Simulation summary

A substitutional N dopant adjacent to a substitutional Ge dopant (NSi–GeSi) in Si (elemental silicon) (charge 0, spin 1/2, about C3v symmetry, nucleus: Si with 4 Si at 2.34 to 2.36 Å, 3.84 Å from the atom with the most spin, mean of 6 alike) was studied in HSE (remark: sensitive to the k-mesh; the isotropic part lacks core polarization), where its ²⁹Si isotropic hf coupling (A_xx + A_yy + A_zz)/3 equals -4.31 MHz and its ²⁹Si anisotropic HFCC A_aniso (A∥ = A_iso + 2A_aniso) equals 0.24 MHz.